Compound  Symmetry  Case  Theory  Remark  Result
SrF2(111)  -  reaction SrBr2* → Sr vacancy + SrBr2(g) at a top Sr atom (originally bonded to 7 F), 1.29 nm² cell  r2SCAN+rVV10  not checked against measurements; a state may be metastable  desorption energy (E<sub>des</sub>) of the etch product 6.45 eV
amorphous In-Zn oxide (In:Zn = 1:1)  -  O atom (bonded to 3 In and 2 Zn; 3.31 Å from the defect) at an O vacancy holding one H (charge +1; as H on metal; the missing O was bonded to 3 In; nearest metals In at 1.9 Å, In at 2.3 Å, In at 2.6 Å, Zn at 3.3 Å and Zn at 3.3 Å)  HSE06 on r2SCAN geometries  such values missed their lab check; a learned potential made the glass; includes a lasting rearrangement of the glass; the sign means little, as η is near 1  electric quadrupole coupling constant C_Q of the O-17 nucleus 0.96 MHz
Σ37 (610)[001] symmetric tilt grain boundary in fcc Au  -  -  PBEsol + Landauer transport  the same calculation in r2SCAN missed its lab check; a lower structure may exist  AR 0.198 fΩ m²; average electron reflection coefficient 14.8 %; Landauer conductance per unit cross-sectional area 0.7467 ×10¹⁵ S/m²
Ga-Zn-O in the amorphous phase (Ga:Zn at. ratio 2:1)  -  O atom (bonded to 2 Ga and 1 Zn; 2.92 Å from the defect) at an O vacancy with one H 3.5 Å away (charge -1; as H on metal; the missing O was bonded to 2 Ga and 1 Zn; the metals nearest to the vacant site are Ga at 1.3 Å, Ga at 1.8 Å, Zn at 2.1 Å, Ga at 3.2 Å and Ga at 3.5 Å)  r²SCAN  such values missed their lab check; a learned potential made the glass; metals trap two of the electrons  electric quadrupole coupling constant C_Q of the O-17 nucleus 5.07 MHz; asymmetry parameter η of the electric field gradient tensor 0.48
α-cristobalite SiO2(101) with 4.9 single silanols per nm²  -  C atom (in a molecule with no bond to the surface; bonded to 3 H and C; one of 8 alike) of intact adsorbed Hf(NEt2)4, coverage 0.61 per nm²  r2SCAN ΔSCF on r2SCAN+rVV10 geometries  not checked against measurements; at best metastable, as a reacted form is lower  core-level C 1s binding-energy shift (relative to C bonded to 3 H and C in gaseous Hf(NEt2)4) 0.24 eV
clean Ta(110)  -  F atom (bonded to 3 Ta of the surface; one of 5 alike) of reacted SF6 (split into FS (on Ta) and 5 × F (on Ta)), coverage 0.81 × 10¹⁴ cm⁻²  r2SCAN ΔSCF on r2SCAN+rVV10 geometries  not checked against measurements; other products may be lower  F 1s BE shift (after adding the work function of the surface without adsorbates, reference: F attached to S in SF<sub>6</sub> vapor) -4.50 eV; F 1s BE shift, initial-state part (adsorbate-free surface WF added, reference: F bonded to S in gas-phase SF<sub>6</sub>) -0.56 eV; F 1s BE shift due to final-state effects, referenced to F bound to S in SF<sub>6</sub> vapor (WF of the adsorbate-free surface added to the BE) -3.94 eV
H_i near the nitrided SiO<sub>2</sub>/4H-SiC(11-20) interface  -  6.8 Å into the 4H-SiC from interface 2, bonded to 1 C at charge +1, bonded to 4 Si at charge -1  HSE06  one site in one model; a metastable level; its depth differs with its charge; this method missed its lab check  thermodynamic charge-state transition energy (0/-1) measured from the valence band top of 4H-SiC 1.23 eV; 0/-1 transition level below the CBM of 4H-SiC 1.91 eV
a shorted capacitor of wurtzite Ga0.67Sc0.33N (0001) between Ni-ended NiAl(001) electrodes  -  8 cation planes thick, ordered alloy with zigzag chains of the rarer cation, CsCl-type NiAl strained to fit the film, abrupt single-domain model  RPBE on r2SCAN+rVV10 geometries  the same calculation in HSE06 missed its lab check  Schottky barrier for electrons Φ<sub>Bn</sub> (P away from the contact) 1.82 eV; electron barrier height for polarization directed toward the interface 1.42 eV; Schottky barrier for holes Φ<sub>Bp</sub> (P away from the contact) 1.35 eV; hole injection barrier at the electrode to which the polarization points 1.74 eV
isolated ZnO(0001) slab of 6 cation planes built from the P6_3mc wurtzite phase  -  4 each of Cl⁻ and H⁺ adsorbed on the positive and negative surfaces, respectively, per 2×2 cell of 36 Å²  r2SCAN+rVV10  not checked against measurements  average bond length of 3-fold coordinated O at the negative polar surface 1.97 angstrom; average net Bader charge of O with 3 cation neighbors at the P− surface -1.26 e; average bond length of OH coordinated to 3 cations on the negatively polarized surface 2.09 angstrom; Bader charge averaged over OH species bonded to 3 cations at the surface with negative bound charge -0.65 e; mean Bader charge of H2O bound to no cations (at the polarization's negative face) -0.04 e
α-Al<sub>2</sub>O<sub>3</sub>  -  Si<sub>Al</sub>-Ca<sub>Al</sub> pair, lowest-energy configuration for each charge state  HSE06  its two charges lie on unlike sites or axes; not checked against measurements  trap level E<sub>t</sub> − E<sub>v</sub> (0/2−) 7.37 eV; pressure coefficient of the (0/-2) charge transition level with respect to the valence band edge 42 meV/GPa; shift per unit pressure of the (0/-2) trap depth measured from the conduction band edge, E<sub>C</sub> − E<sub>T</sub> 9 meV/GPa
GaAs  -  V<sub>Ga</sub>-Sn<sub>Ga</sub> pair, charge 0, spin 1, about Cs symmetry, nucleus: Sn with 4 As at 2.58 to 2.61 Å, part of the defect, 5.93 Å from the atom with the most spin  r2SCAN on HSE06 geometries  probably depends on the cell's size; the isotropic part lacks core polarization  isotropic component of the tin-119 hyperfine tensor -27.1 MHz; ¹¹⁹Sn dipolar hyperfine coupling T (A∥ = a<sub>iso</sub> + 2T) -5.34 MHz
CH<sub>3</sub>CH<sub>2</sub>I* dissociation to CH<sub>2</sub>CH<sub>2</sub>I* + H* on (CH<sub>3</sub>)<sub>3</sub>CN/Mo(110) with 2.9 (CH<sub>3</sub>)<sub>3</sub>CN species/nm²  -  cell cross-section 1.75 nm^2  harmonic transition-state theory on rev-vdW-DF2  this method missed its lab check on clean surfaces' barriers; the barrier may be too high, as the path starts above the reactants' lowest state; the path may rise further; only an estimate, as no saddle converged; further bonds break past the saddle  decadic logarithm of the forward rate coefficient in s⁻¹ at 200 °C 4.5; decadic logarithm of the forward rate coefficient in s⁻¹ at 300 °C 5.8; decadic logarithm of the forward rate coefficient in s⁻¹ at 400 °C 6.7
Pt(111), with a quarter layer of O in fcc hollows (2×2)  -  recoil ejection of O from the surface, O recoil perpendicular to and away from the surface, outermost site, 3 O–Pt surface bonds, cell area 1.07 nm², 0 K  r2SCAN molecular dynamics  this method missed its lab check on differences between elements' cohesive energies  threshold recoil energy 4.31 eV; ratio of the recoil energy threshold to the removal energy with atoms held fixed 1.01
gaseous AlCl2(iPr-amd)  -  name: dichloro(N,N'-diisopropylacetamidinato)aluminium  ωB97M-V//ωB97X-D3(BJ)  -  N 2p component of the MO emptied upon vertical ionization 84 %; C 2p component of the MO emptied upon vertical ionization 9 %; r<sub>rms</sub> (ionized orbital, vertical ionization) 1.9 angstrom
the aqueous cleavage of the In-As bond of In(OH)2(H2O)-AsH2 (a cluster model of InAs) by OH⁻  -  4 further explicit waters, etchant at 1 mol/L, hydrolysis  ωB97M-V/C-PCM//B3LYP-D4  this method missed its lab check; the change with temperature is unreliable; the metal has fewer neighbors than in many solids, so may react far more easily than its film; the metal may hold too few waters; ωB97M-V's barriers on metals are below measured ones  log10 of the Eyring rate constant per bond (s⁻¹) at 80 °C and 1 M etchant -3.3
Zr–O bond cleavage in the zirconium silicate cluster model Zr(OH)<sub>3</sub>–OSi(OH)<sub>3</sub> by HF with H<sub>3</sub>O⁺ in aqueous solution  -  via initial addition of the incoming ligand to the metal, 1 M etchant as a preformed complex, 3 added explicit waters  PBE0-D3(BJ)/SMD//B3LYP-D4  this method missed its lab check; the metal has fewer neighbors than in many solids, so may react far more easily than its film; the metal may hold too few waters; ωB97M-V's barriers on metals are below measured ones; forms with a further bridge, which can be much lower, were left out  Gibbs energy of activation at 25 °C taken as the largest increase from the reactants or any preceding minimum 59.1 kJ/mol; lg(k/s⁻¹) per bond from Eyring theory at 25 °C and c(preassociated etchant) = 1 mol/L 2.4
amorphous form of Ga<sub>2</sub>O<sub>3</sub>  -  Ga atom (with a share of the trapped electrons; neighbours O at 1.88, 1.97, 2.08 and 2.08 Å; nearest metal Ga at 2.54 Å; 1.65 Å from the defect) at an O vacancy (charge 0; the missing O was bonded to 3 Ga; nearest metals Ga at 1.4 Å, Ga at 1.7 Å, Ga at 2.3 Å, Ga at 3.0 Å and Ga at 3.6 Å)  HSE06 ΔSCF on r2SCAN geometries  not checked against measurements; a learned potential made the glass  ΔBE(Ga 2p) relative to the Ga mean in the defect-free film -0.54 eV
SiH<sub>3</sub>SiH<sub>2</sub> adsorbed on the Si-terminated NbSi<sub>2</sub>(10-12) surface pre-covered by 16.9 Nb nm⁻²  -  cell cross-section 1.53 nm^2  RPBE//rev-vdW-DF2  the same calculation in rev-vdW-DF2 missed its lab check on clean surfaces; the surface itself rearranges; the layer rearranges into a lower form than its reference; an adsorbed state may be short-lived; the layer is metastable  E<sub>form</sub> using SiH<sub>4</sub> gas and H<sub>2</sub> gas as references -1.96 eV
solid Ba(C14H23)2(thf) (C14H23 has SMILES CC(C)c1cc(C(C)C)c(C(C)C)[cH-]1)  -  hypothetical molecular crystal isostructural with its strontium counterpart, space group C2/c, 2 formula units per primitive cell  r2SCAN-D4//rev-vdW-DF2  the same calculation in rev-vdW-DF2 missed its lab check on differences between like compounds  molar sublimation enthalpy Δ_subH_m(298 K) 158.5 kJ/mol
amorphous Ta<sub>2</sub>O<sub>5</sub> network  -  reaction Ta-O + CH3OH → Ta-OCH3 + H-O of one molecule with one Ta-O bond, one typical bond, r = 1.84 Å, θ(Ta–O–Ta) = 145°, nearest neighbors of attacked Ta: 6 O, of leaving O: 2 Ta  PBE0-D3(BJ) on r2SCAN+rVV10 geometries  the same calculation in r2SCAN+rVV10 missed its lab check on reaction energies; a learned potential made the glass; other bonds change too; the search is unsure in glasses with a metal; the attacked bond doesn't fully break; includes a lasting rearrangement of the glass  energy of reaction from the separated gas molecule and glass, negative when energetically favored 0.96 eV
polar orthorhombic (Pca21) Hf<sub>0.5</sub>Zr<sub>0.5</sub>O<sub>2</sub> with Y on 6.25% of the cation sites and P on 6.25% of the cation sites  -  no applied stress, one SQS realization with cell contents Hf<sub>14</sub>Zr<sub>14</sub>Y<sub>2</sub>P<sub>2</sub>O<sub>64</sub>  LDA  not checked against measurements  average high-frequency dielectric constant ε<sub>∞</sub> 5.11
H loss from CH<sub>2</sub>N* to give HCN* and H* on the Si-terminated (110) facet of Mo<sub>3</sub>Si already carrying 17.7 Si adatoms per nm²  -  cell cross-section 1.35 nm^2  harmonic transition-state theory on optB88-vdW//rev-vdW-DF2  the same calculation in rev-vdW-DF2 missed its lab check on clean surfaces' barriers; the surface itself rearranges; the layer rearranges into a lower form than its reference; the search may have missed a lower arrangement of the layer  log10 of the reverse rate constant in s⁻¹ at 300 °C, per site at unit coverages 5.1
BH<sub>2</sub> on ruthenium(0001) with a Me-amd precoverage of 3.1 per nm²  -  1.59 nm² cell, Me-amd: N,N'-dimethylacetamidinate  RPBE//rev-vdW-DF2  the same calculation in rev-vdW-DF2 missed its lab check on clean surfaces; the clean surface's cell may differ in width  change in adsorption energy relative to the clean surface (positive = weaker binding) 0.42 eV
amorphous phase of In-Ga-Zn-O with 1:2:1 cation stoichiometry  -  O atom (neighbours Ga at 1.89 Å (which has 4 O), Ga at 1.92 Å (3 O), Ga at 1.98 Å (5 O); 2.08 Å from the defect) at an O vacancy with one H 2.4 Å away (charge -1; as H on metal; the missing O was bonded to 3 Ga; the metals nearest to the vacant site are Ga at 1.4 Å, Zn at 2.0 Å, Ga at 2.3 Å, Zn at 3.0 Å and Ga at 3.2 Å)  LAK ΔSCF on r2SCAN geometries  not checked against measurements; a learned potential made the glass; metals trap two of the electrons, and in HSE06 such forms are almost never as stable as charge +1; without the cell's charged background, about 0.2 eV higher per unit of positive charge  ΔBE(O 1s) relative to the O mean in the defect-free film 0.31 eV
H_i in the interfacial region of GeO<sub>2</sub> on Ge(110)  -  1.8 Å inside a-GeO<sub>2</sub> from interface 2, O coordination number 1 (q = +1) and 1 (q = -1)  HSE06  one site in one model; one charge is only metastable; the H stays a proton, with its electrons on the stack's own atoms; its depth differs with its charge; this method missed its lab check; includes rebonding  configuration coordinate displacement ΔQ for the +1/-1 transition 12.8 amu^½ Å
the aqueous cleavage of the Si-O bond of Si(CH2CH2CF3)(OH)2-OSiH3 (a cluster model of a low-k film or a silane's monolayer) by water  -  3 further explicit waters, in pure water, associative path  ωB97M-V/C-PCM//B3LYP-D4  this method missed its lab check; in ωB97M-V/SMD it lies below a neighboring minimum, so is no barrier from that side  Gibbs free energy of the first transition state (Si-O bond formation and 2 H transfers) relative to the separated reactants at 25 °C 106.6 kJ/mol; free-energy change from the separated reactants to the second transition state (Si–O bond scission accompanied by hydrogen transfer) at 25 °C 101.9 kJ/mol
CH<sub>3</sub>CH<sub>2</sub>OH* dissociation to CH<sub>3</sub>CHOH* and H* on the Rh(111) surface at a Cp precoverage of 1.9 nm⁻²  -  cell cross-section 1.57 nm^2  RPBE//rev-vdW-DF2  it binds differently on the clean surface; the clean surface's cell may differ in width  coverage-induced shift of the transition-state energy from its clean-surface value, both relative to the gas phase 0.22 eV
rhombohedral perovskite LaAlO<sub>3</sub>  -  V<sub>La</sub>-Si<sub>Al</sub> pair, lowest-energy configuration for each charge state  HSE06  rough, as the host's stress is far from linear; the supercell may bias an open shell's anisotropy; not checked against measurements  min eig(P<sub>ij</sub>), elastic dipole tensor, q = -1, E<sub>F</sub> − E<sub>VBM</sub> = 0 (positive for expansion) -12.6 eV; intermediate principal value of the force dipole tensor (elastic dipole, positive for dilation of the crystal) in the -1 charge state, E<sub>F</sub> at the valence band top -6.5 eV; elastic dipole tensor, max. principal value (q = -1, E<sub>F</sub> at VBM, > 0 for expansion) -4.1 eV
bilayer of SnSSe (Se-Sn-S from the bottom) on SnSSe (S-Sn-Se from the bottom) in AbC AcB stacking  -  sites labeled bottom to top, uppercase for anions and lowercase for cations  optB86b-vdW  not checked against measurements; sensitive to the choice of valence shells  interlayer distance between facing atomic planes 3.006 angstrom
alpha-TeO2  P41212  Rh on Te's site  r²SCAN  -  d<sub>min</sub>(Rh–O), q = +4 1.77 angstrom; magnitude of the Rh displacement from its lattice site for defect charge +4 0.87 angstrom; d<sub>min</sub>(Rh–O), q = +3 1.76 angstrom; magnitude of the Rh displacement from its lattice site for defect charge +3 0.83 angstrom; d<sub>min</sub>(Rh–O), q = +1 1.78 angstrom; magnitude of the Rh displacement from its lattice site for defect charge +1 0.34 angstrom
monoclinic HfO<sub>2</sub>  P2<sub>1</sub>/c, No. 14  O<sub>i</sub>-H<sub>i</sub> pair, total magnetic moment 1 μB for q = -2 and 0 μB for q = -3, metastable configuration at q = -2  HSE06 + one-dimensional multiphonon theory  one charge is never the lowest (negative U); the pair isn't bound at some charges; the host also self-traps holes; from an extrapolated curve; other routes probably dominate; such values missed their lab check badly, and real capture can be far faster  direct nonradiative multiphonon hole capture cross section at T = 300 K, initial charge state -3 3.7e-18 cm²; direct nonradiative multiphonon hole capture cross section at T = 150 K, initial charge state -3 2.1e-18 cm²; direct nonradiative multiphonon hole capture cross section at T = 450 K, initial charge state -3 1.1e-17 cm²; nonradiative hole capture coefficient at 300 K, direct multiphonon emission, for a centre initially in charge state -3 2.5e-11 cm³/s; activation energy of the hole capture cross section near 300 K for charge state -3 0.05 eV
otherwise clean AlAs(110) surface  -  reaction C2H5* + H* → C2H6(g) (recombinative desorption) at two bonded surface atoms (Al-C2H5 and As-H), periodic surface cell, 1.36 nm²  rev-vdW-DF2//r2SCAN+rVV10  r2SCAN+rVV10 missed its lab check on barriers; a higher saddle may lie on the way  activation energy barrier (E<sub>a</sub>) 1.20 eV; reverse barrier from the adsorbed products 1.52 eV